First-principles data

* Ta4Co2N (Fd-3m), neutral B interstitial, 28-atom cell, from the pure elements: r²SCAN (remark: doubtful) E_f 1.10 eV